DFT results

## wurtzite BeO in P63mc, P substituting for O, 4.17% P
TPSS results
calculated maximum gap around the Fermi energy: 4.617 eV
calculated energy separation between the highest filled and lowest empty states: 0.000 eV
measured: undoped BeO (P63mc): band gap = 10.6 eV

## As2OS2 in P1, neutral O vacancy (site 2 of 2), 30-atom cell
HSE06+D3(BJ) results
calculated maximum gap around the Fermi energy: 1.831 eV
calculated energy separation between the highest filled and lowest empty states: 1.831 eV

## Mo3S8W in P-6m2, hexagonal, V_S^{0} (site 4 of 4), 48-atom cell, μ_i = μ_i(pure element)
HSE06+D3(BJ) results
remark: doubtful: it includes the strain energy of another functional's geometry
E_f: 3.86 eV

## S7SeTa3W in Cm, monoclinic, Sb_S (site 2 of 7), 1 in every 21 substituted
DFT (r2SCAN) results
density of states within about 0.4 eV of the Fermi energy: 0.483 states/eV per atom

## CuSnZr in P-6m2, hexagonal
DFT (LDA) results
remark: doubtful: it includes the strain energy of another functional's geometry
formation energy: -0.40 eV atom⁻¹

## Li2BaSrSb2 in P-3m1, (11-20) surface, 12.1 Å film
DFT (r2SCAN) results
surface energy: 0.64 J/m^2

## Ge2LaPd4 in P42/mnm, tetragonal, (001) face, film thickness 5.9 Å
DFT-PBEsol results
workfunction: 3.86 eV

## CaHPZn in R-3m, rhombohedral, (11-20) face, film thickness 4.0 Å
DFT (LDA) results
VBM depth below vacuum: 4.33 eV

## C2N3Ta4W in P3m1, trigonal, substitutional vanadium on the Ta site (site 2 of 4), 1 in every 16 substituted
DFT (r2SCAN) results
density of states within about 0.4 eV of the Fermi energy: 0.289 states/eV per atom

## CLiNS in Pnma, orthorhombic, (010) face, film thickness 9.1 Å
DFT (r2SCAN) results
calculated band gap: 4.18 eV

## AgRbS3, (001) slab, approximately 10 Å thick, indexed in the unit cell of the ordered structure
PBEsol+D3(BJ) results
VBM depth below vacuum: 4.62 eV

## Sr4Hf3TiO12 in P-1, As substituting for O (site 5 of 6), 1 in 24
DFT (r2SCAN) results
remark: doubtful: it includes the strain energy of another functional's geometry
substitution energy E_sub: 8.72 eV

## SSeW, Sb_W (next to 4 S and 2 Se) in a sheet, 8.33% Sb-doped
vdW-DF-cx results
workfunction: 5.32 eV

## stannite copper cadmium germanium selenide, Sn_Cd, 1 in every 4 substituted
DFT (r2SCAN) results
a: 5.852 Å
lattice parameter c: 10.98 Å
average distance from the dopant site to its 4 nearest neighbors: 2.848 Å
volume change per atom: 1.760 %

## Mo4S2Se3Te3 in P1, triclinic, Te_S^{0} (site 2 of 2), 24-atom cell, μ_i = μ_i(pure element)
rVV10 results
remark: doubtful: it relaxed to a cell whose proportions differ from the given one's by over 8%
E_f: 1.36 eV

## Cr2H4K2MgO10 in P-1, triclinic, As_O (site 3 of 5), 1 in every 20 substituted
hybrid DFT (HSE06) results
remark: doubtful
calculated maximum gap around the Fermi energy: 1.429 eV